A neutral Nb vacancy (site 2 of 6) in Nb3Te5 in P1 (32-atom cell) was studied in hybrid DFT (HSE06), where its calculated HOMO-LUMO gap equals 0.000 eV.

An arsenic atom occupying a nitrogen lattice site in antiperovskite copper palladium nitride (1 in 7) was studied in DFT (r2SCAN), where its mean density of states in a window of roughly ±0.4 eV centred on E_F equals 0.117 states/eV per atom.

fluorite-type cobalt disilicide in Fm-3m was studied in DFT (LDA), where its mean density of states in a window of roughly ±0.4 eV centred on E_F equals 0.373 states/eV per atom.

AgCu in R-3m was studied in rMS-RPBEl, where its mean density of states in a window of roughly ±0.2 eV centred on E_F equals 0.286 states/eV per atom and its average v_F equals 12.21 10⁵ m/s.

Within DFT (LDA), a neutral zinc-site vacancy in trigonal InZnCa in P31m (27-atom cell) is found to have a mean density of states in a window of roughly ±0.4 eV centred on E_F of 0.550 states/eV per atom.

Within DFT (LDA), tetragonal Ir3RuCa2Si4 in P-4m2 is found to have a mean density of states in a window of roughly ±0.4 eV centred on E_F of 0.462 states/eV per atom.

Within DFT (r2SCAN), a (110) slab of tetragonal Ga3Rh2Ru in P4/mmm (8.5 Å film) is found to have a work function φ of 4.78 eV.

Within DFT (r2SCAN), trigonal ZnAg7Au3 in P3 (remark: doubtful) is found to have a mean density of states in a window of roughly ±0.4 eV centred on E_F of 0.237 states/eV per atom.

A (010) slab of double perovskite NbAlCa2O6 (8.1 Å film) was studied in r2SCAN+D3(BJ), where its electron affinity (EA) equals 3.04 eV.

Within DFT (r2SCAN), a sheet of Si2Te3 in P-31m (3 layers) is found to have a work function φ of 4.69 eV.

tetragonal In4LaSr2Ba in I4/mmm was studied in DFT (r2SCAN), where its ΔH_f equals -0.56 eV per atom.

Within rev-vdW-DF2, monoclinic Ga2Pt7Ba3 in C2/m (remark: doubtful: it includes the strain energy of another functional's geometry) is found to have a ΔH_f of -0.77 eV per atom.